Task: estimate the PBE result for Ti$_2$CO$_2$ (space group I-4m2, tetragonal).
Answer: mean atomic volume 14 A^3/atom

Task: estimate the PBEsol+D3(BJ) result for In$_2$SeS (space group P2$_1$/m, monoclinic).
Answer: mean atomic volume 23 A^3/atom

Task: estimate the r2SCAN result for SrCaHf2O6 (space group P4mm) (remark: doubtful).
Answer: E$_{form}$ -3.7 eV per atom

Q: What does PBE give for orthorhombic mercuric oxide?
A: The hole effective mass m$_h$* harmonically averaged over directions is 1.264 mₑ.

Task: estimate the r2SCAN result for CdHgV$_2$O$_7$ (space group Ima2, orthorhombic).
Answer: largest local magnetic moment (spin contribution) 0.000 μB

Q: What does r2SCAN give for Ge$_2$SbAlTe$_5$ (space group P3m1, trigonal) (remark: doubtful: it includes the strain energy of another functional's geometry)?
A: The E$_{form}$ is -0.1 eV per atom.

Q: What does LAK give for an atomically thin sheet of B$_2$PN (uniaxial strain ε$_{xx}$ = -0.8%, x ∥ shortest lattice vector) (remark: doubtful: the differences between the cells may be largely numerical noise or rounding)?
A: The conduction-band effective mass is 0.60 mₑ.

Task: estimate the PBE+D3 result for rutile magnesium fluoride (ε$_{biax}$ = -3.6% in the (001) plane).
Answer: softest optical mode frequency at q = 0 (negative if unstable) -57.39 cm⁻¹

Task: estimate the r²SCAN+rVV10 result for WMoS$_2$Te$_2$ (space group P-6m2, hexagonal).
Answer: mean atomic volume 22 A^3/atom

Q: What does PET-OMat-S (machine-learned potential) give for SnGePb (space group Imm2, orthorhombic)?
A: The E$_{form}$ is 0.2 eV per atom.

Q: What does r2SCAN give for MnCoB2 (space group I-4m2) (remark: doubtful: it includes the strain energy of another functional's geometry)?
A: The E$_{form}$ is -0.4 eV per atom.

Task: estimate the PBEsol result for RhIrO4 (space group Cmmm) (at 4 GPa).
Answer: softest optical mode frequency at q = 0 (negative if unstable) 148.8 cm⁻¹

Q: What does PBEsol give for HfZrTi2O8 (space group Cm) (+1.12% shear strain between [010] and [100]) (remark: doubtful)?
A: The conduction-band effective mass is 2.26 mₑ.

Task: estimate the r2SCAN result for Sr$_3$Re$_2$FeO$_9$ (space group P6$_3$mc, hexagonal).
Answer: net spin moment 0.3 μ_B/atom

Q: What does PBEsol give for Ga$_3$PAsSb (space group Imm2, orthorhombic) (+2.4% axial strain in the [001] direction)?
A: The longest Sb bond length in the first coordination shell is 2.600 angstrom and the average transverse strain is -0.708 %.

Task: estimate the r²SCAN+D3(BJ) result for ReSTe (space group R3m).
Answer: E$_{form}$ -0.1 eV per atom